Computed values

HSE06 on r²SCAN geometries gives heavily carbon-doped AlAs (F-43m, 1.4×10²¹ dopant atoms/cm³ on 6.25% of the arsenic sites) (periodically doped with neutral impurities, r2SCAN cell parameters from before doping, excluding SOC) (remark: this method missed its lab check) a theoretical doping-induced band gap change between the host-like band edges of -0.129 eV.